{"compound": "zinc blende AlN with Ca on 16.7% of the cation sites and Ta on 8.33% of the cation sites", "system": "stress-free, one quasi-random Al36Ca8Ta4N48 cell", "method": "r2SCAN", "remark": "not checked against measurements", "total energy difference with respect to the wurtzite phase [meV per formula unit]": 116.6}
{"compound": "gas-phase reaction PMe2Cl → PMe2 + Cl", "method": "a collision-limit estimate on ωB97M-V//PBE0-D3(BJ)", "remark": "not checked against measurements", "upper-limit estimate of log10(k_∞ / s⁻¹) at T = 200 °C": -23.0, "upper-limit estimate of log10(k_∞ / s⁻¹) at T = 300 °C": -16.0, "upper-limit estimate of log10(k_∞ / s⁻¹) at T = 400 °C": -11.2}
{"compound": "amorphous Al2O3 with an amorphous HfO2 overlayer", "system": "Hf atom (bonded to 6 O at 1.98 to 2.65 Å and 1 Al at 2.90 Å; 1.8 Å from the defect's centre; 0.3 Å into the amorphous HfO2 from the interface) at an O vacancy (charge 0; 0.5 Å into the amorphous Al2O3 from the interface) in a stack", "method": "r2SCAN ΔSCF on HSE06 geometries", "remark": "atoms' shifts narrowly missed their lab check; one small model of the interface; the frozen core made Hf's shifts 21% too large in test molecules", "Hf 4f BE shift vs. the same atom without the defect [eV]": -0.61}
{"compound": "4H-SiC", "space_group": "P6_3mc", "system": "boron–boron complex (B(Si)–B(Si)), lowest-energy configuration for each charge state", "method": "HSE06", "remark": "the pair may not be bound; not checked against measurements", "ε(−1/−2) − E_v [eV]": 1.14, "pressure derivative of the (-1/-2) level position above the valence-band maximum [meV/GPa]": -11, "pressure coefficient of the (-1/-2) transition level relative to the conduction band, as depth below the CBM [meV/GPa]": 14}
{"compound": "reaction MoOCl4(g) + 3/2 N2H4(g) → Mo(s) + 3/2 N2(g) + 4 HCl(g) + H2O(g)", "method": "ωB97M(2) with measured sublimation enthalpies", "remark": "the same calculation in ωB97M-V missed its lab check", "298 K reaction enthalpy [eV]": -1.81}
{"compound": "cubic C", "space_group": "Fd-3m", "system": "magnesium in an interstitial position (Mg(i))", "method": "DD-RSH-CAM", "remark": "the carriers may be the host's own; a lower state may be missing; this method missed its lab check", "ε(+2/+1) − E_v [eV]": 2.50, "E_c − ε(+2/+1) [eV]": 3.05, "ε(+1/0) − E_v [eV]": 3.20, "E_c − ε(+1/0) [eV]": 2.35}
{"compound": "the aqueous cleavage of the Si-N bond of SiF3-NH2 (a cluster model of silicon nitride) by HF2⁻", "system": "3 further explicit waters, etchant at 1 mol/L, associative path", "method": "ωB97M-V/SMD//B3LYP-D4", "remark": "this method missed its lab check", "ΔG‡ of TS4 measured from the separated reactants at 25 °C (Si–N scission and H transfer) [kJ/mol]": -33.8, "ΔG(separated reactants → product complex) at 25 °C [kJ/mol]": -104.9}
{"compound": "cubic CoSi2", "space_group": "Fm-3m", "system": "substitutional copper on the silicon site (Cu(Si)), rich limits from the elemental reference phases or the onset of spontaneous vacancy formation, neglecting secondary compound phases", "method": "RPBE on r2SCAN geometries", "remark": "not checked against measurements", "heat of solution of bulk copper at the Co-rich limit [eV]": 0.85, "heat of solution of bulk copper at the Si-rich limit [eV]": 1.47}
{"compound": "bare tungsten(110)", "system": "reaction [C2H3O2]* + MoCl5 → Cl* + [C2H3O2]MoCl4* at a full inhibitor layer of acetic acid (bound by AcOH → C2H3O2* + ½ H2; 7.4 per nm²), 1.48 nm² surface unit cell", "method": "r2SCAN+rVV10", "d(Mo–O) of the reacting pair at the TS [Å]": 2.09, "d(Mo–Cl) of the reacting pair at the TS [Å]": 2.73, "d(Cl–W) of the reacting pair at the TS [Å]": 4.08}
{"compound": "dissociation of adsorbed CH2NH into adsorbed CHNH and H on the Al/Sc-terminated Al3Sc(111) surface", "method": "rev-vdW-DF2", "remark": "not checked against measurements", "surface reaction energy ΔE, each adsorbate in its own cell [eV]": 0.13}
{"compound": "CH2C on the Si-terminated (10-12) surface of TaSi2", "method": "rev-vdW-DF2", "Bader charge on the adsorbate (net) [e]": -1.49, "ΔWF on adsorption, 1.53 nm² per adsorbate [eV]": -0.19, "highest harmonic vibrational frequency of the adsorbate [cm-1]": 3044}
{"compound": "amorphous ternary oxide containing gallium and zinc in a mole ratio of 1 to 5", "system": "Zn atom (neighbours O at 1.94, 2.01, 2.05 and 2.11 Å; H at 1.73 Å; nearest metal Zn at 2.84 Å; 1.73 Å from the defect) at interstitial H (charge 0; as H on metal; nearest metals Zn at 1.7 Å, Zn at 1.8 Å, Zn at 3.0 Å, Zn at 3.2 Å and Zn at 3.3 Å)", "method": "r2SCAN", "remark": "a learned potential made the glass; the isotropic part lacks core polarization; this form is never the stable one in HSE06", "isotropic HFCC of ⁶⁷Zn [MHz]": -26.2, "principal value of A(⁶⁷Zn) with the smallest magnitude [MHz]": -11.8, "intermediate-magnitude principal value of the ⁶⁷Zn hyperfine tensor [MHz]": -22.6, "largest-magnitude principal value of the ⁶⁷Zn hyperfine tensor [MHz]": -44.3}
{"compound": "β-Si3N4(0001) with 6.0 NH2 and 6.0 NH per nm²", "system": "band of the symmetric N-H stretch of hydrogen-bonded NH2 bonded to Si (the lower in wavenumber of 2 such; 2 modes per cell) at the reacting site after the step N-MoF5* + N2H4 → N-MoF4(NHNH2)* + HF (earlier: MoF6 binds at N-H and loses F as HF; one surface proton had also moved), 1.5 nm² cell", "method": "PBEsol", "remark": "not checked against measurements; the product may have lower forms", "IR band intensity per simulation cell (electric field along the surface normal) [km/mol]": 11}
{"compound": "gas-phase dissociative ionization e⁻ + SnH3(NHMe) → SnH3 + NHMe⁺ (rearranged) + 2 e⁻", "method": "B2GP-PLYP-D3(BJ)//ωB97X-D3(BJ)", "remark": "not checked against measurements", "thermochemical threshold at 0 K [eV]": 8.78}
{"compound": "free-standing (100) slab of antipolar orthorhombic (Pbca) Hf0.5Zr0.5O2 with 6 cation layers", "system": "orientation given in the axes of a 10.0 × 5.2 × 5.1 Å cell, Hf planes alternating with Zr planes, 4 H2O per surface, in-plane cell area 27 Å²", "method": "r2SCAN+rVV10", "remark": "not checked against measurements", "⟨q_Bader⟩ of surface H2O not bound to cations [e]": 0.00}
{"compound": "Cl on Sb's site in free-standing monolayer antimonene (buckled honeycomb)", "method": "dielectric-dependent range-separated hybrid r2SCAN", "remark": "the same atoms are lower as another defect; a charge is only barely stable; such values missed their lab check", "ε(+1/0) − E_v [eV]": 0.05, "E_c − ε(+1/0) [eV]": 2.48, "absolute (+1/0) transition level (vacuum level = 0) [eV]": -5.58}
{"compound": "isolated I⁰–W⁰ atom pair", "system": "pair energy minus the sum of the isolated-atom energies, lowest state found", "method": "scalar-relativistic Hartree-Fock", "remark": "not checked against measurements; lacks spin-orbit coupling, which matters here", "pair interaction energy at an interatomic distance of 1.2 Å [eV]": 141.8, "pair interaction energy at an interatomic distance of 1.3 Å [eV]": 97.16, "pair interaction energy at an interatomic distance of 1.4 Å [eV]": 65.87, "pair interaction energy at an interatomic distance of 1.5 Å [eV]": 44.63, "pair interaction energy at an interatomic distance of 1.6 Å [eV]": 29.97, "pair interaction energy at an interatomic distance of 1.8 Å [eV]": 12.72}
{"compound": "Si(100)-(2×1):H with one H on each dimer atom", "system": "etch step (*Si)2SiCl2 → the surface without it + SiCl2(g) (SiCl2 leaving; once the site has reacted with 1 HCl), surface unit cell of 1.18 nm²", "method": "RPBE//r2SCAN+rVV10", "remark": "r2SCAN+rVV10 missed its lab check on barriers; a spin crossing wasn't calculated; the saddle may be that of another motion", "highest overall barrier between any state and a later state, with the desorption step counted [eV]": 2.25}
{"compound": "dissociative (e,2e) ionization of gas-phase Zn(SH) to Zn⁺ and neutral SH", "method": "r2SCAN-D4//ωB97X-D3(BJ)", "remark": "not checked against measurements", "thermochemical threshold at 0 K [eV]": 10.84}
{"compound": "gaseous SnMe2(vinyl)", "system": "name: dimethyl(vinyl)tin", "method": "CCSD(T)//ωB97X-D3(BJ)", "remark": "not checked against measurements", "first vertical ionization energy [eV]": 7.16, "AIE [eV]": 6.31, "vertical electron affinity [eV]": 1.09, "adiabatic EA [eV]": 1.76, "vertical detachment energy (VDE) of the anion [eV]": 2.24}
{"compound": "AlN(0001) face with θ_NH2 = 3/4 and θ_NH3 = 1/4 on the topmost Al sites", "system": "etch step *Al + *NH2 + HF(g) + H2O(g) → *Al-F + H2O(g) + NH3(g) (HF turning NH2 into NH3, with H2O as the proton's relay), 1.00 nm² supercell", "method": "rev-vdW-DF2//r2SCAN+rVV10", "remark": "not checked against measurements; includes a rearrangement after desorption; the polar slab has an unscreened field", "E(both gaseous products desorbed) − E(both adsorbed) [eV]": -2.00}
{"compound": "isolated slab with 6 metal-atom layers built from bulk P21/c HfO2 in the (011) orientation", "system": "adsorbate-free", "method": "r2SCAN+rVV10", "remark": "not checked against measurements; the k-mesh can miss a band edge", "average ionization potential of the two surfaces [eV]": 6.33, "mean electron affinity of the two faces [eV]": 1.88, "calculated energy gap (counting any surface states) [eV]": 4.5}
{"compound": "gaseous InCl(OH2)", "system": "name: aquachloroindium", "method": "binary-encounter-Bethe (BEB) theory on Hartree-Fock orbitals with an ωB97M-V threshold", "remark": "not checked against measurements", "total ionization cross section at an incident electron energy of 10 eV [Å²]": 0.182, "total ionization cross section at an incident electron energy of 12 eV [Å²]": 0.745, "total ionization cross section at an incident electron energy of 15 eV [Å²]": 2.13, "total ionization cross section at an incident electron energy of 20 eV [Å²]": 4.26, "total ionization cross section at an incident electron energy of 30 eV [Å²]": 6.95, "total ionization cross section at an incident electron energy of 50 eV [Å²]": 9.25}
{"compound": "pristine RuAl(110)", "system": "F atom (bonded to N; one of 3 alike) of intact adsorbed NF3, areal coverage of 1.00 per square nanometer", "method": "r2SCAN ΔSCF on r2SCAN+rVV10 geometries", "remark": "its lab check passed, but had no case like this; at best metastable, as a reacted form is lower", "F 1s core-level binding energy relative to E_F (calibrated against one experimental peak) [eV]": 685.18}
{"compound": "amorphous mixed oxide of indium, gallium and zinc in the atomic proportions 1:2:1", "system": "O atom (neighbours Ga at 1.79 Å (which has 4 O), In at 2.08 Å (5 O), In at 2.31 Å (6 O); 2.77 Å from the defect) at an O vacancy holding one H (charge -1; as H on metal; the missing O was bonded to 1 In and 2 Ga; nearest metals Ga at 1.9 Å, In at 2.5 Å, Ga at 2.7 Å, In at 3.0 Å and In at 3.6 Å)", "method": "r2SCAN", "remark": "such values missed their lab check; a learned potential made the glass; metals trap two of the electrons, and in HSE06 such forms are almost never as stable as charge +1; includes a lasting rearrangement of the glass; the sign means little, as η is near 1", "nuclear quadrupole coupling constant C_Q of ¹⁷O [MHz]": 4.85, "EFG tensor asymmetry": 0.97}
{"compound": "gaseous InBr2", "system": "name: indium dibromide", "method": "ωB97X-D3(BJ)", "centre-to-ligand In–Br distance [Å]": 2.473, "Br–In–Br valence angle [deg]": 119}
{"compound": "HNMe2 adsorbed on bare bixbyite In2O3(111)", "system": "molecular adsorption, coverage 0.56 nm⁻²", "method": "r2SCAN+rVV10", "Bader charge on the adsorbate (net, positive for electron loss) [e]": 0.11, "adsorbate-induced shift of the vacuum level [eV]": -0.52}
{"compound": "isolated P⁰–Au⁰ atom pair", "system": "lowest-lying state found, central collision (b = 0), energy in the centre-of-mass frame", "method": "scalar-relativistic Hartree-Fock", "remark": "not checked against measurements", "minimum interatomic separation R_min in a collision at 1000 eV [Å]": 0.589, "minimum interatomic separation R_min in a collision at 3000 eV [Å]": 0.4129}
{"compound": "hydroxylated monoclinic ZrO2 (-111) surface with a bridging OH density of 4.5 nm⁻²", "system": "reaction Hf(MeCp)2Me2 → Hf(MeCp)2Me* + Me* (Hf(MeCp)2Me2 = dimethylbis(methylcyclopentadienyl)hafnium), supercell area 1.33 nm², p_gas = 10 Pa", "method": "transition-state theory on optB88-vdW//r2SCAN+rVV10", "remark": "r2SCAN+rVV10 missed its lab check on sticking probabilities; with estimated vibrations", "log10 of the surface reaction rate constant relative to the adsorbed state, k in s⁻¹, T = 250 °C": 5.8}
{"compound": "gas-phase dissociative electron attachment e⁻ + SnH3(OSiMe3) → SnH3 + OSiMe3⁻", "method": "B2GP-PLYP-D3(BJ)//ωB97X-D3(BJ)", "remark": "not checked against measurements", "thermochemical threshold at 0 K [eV]": 1.20}
{"compound": "a-SiCN:H (39 at.% H, Si36N22C28H54)", "system": "one Kr atom, at the bottleneck of one simulation cell, centered 2 Å from the nearest atom of the unperturbed glass, shortest guest–host contact Kr···H 2.26 Å", "method": "r2SCAN on r2SCAN+rVV10 geometries", "remark": "not checked against measurements; the glass is a bond-switching model", "E_TS − E_gas for permeation (TS: highest point of the easiest path through the glass, gas: free-gas reference state) [eV]": 1.20, "activation energy for diffusion, from the most stable site to the top of the easiest path through the glass [eV]": 0.95}
{"compound": "Ru(0001), with a quarter layer of O in hcp hollows (2×2)", "system": "Ru atom (bonded to 10 C) of intact adsorbed Ru(EtCp)2, coverage 0.99 per nm²", "method": "RPBE ΔSCF on r2SCAN+rVV10 geometries", "remark": "its lab check passed, but had no case like this; less sure for a transition metal in a compound", "Ru 3d5/2 core-level binding energy relative to E_F (calibrated against one experimental peak) [eV]": 280.11, "Ru 3d5/2 BE shift from the substrate signal [eV]": 0.11}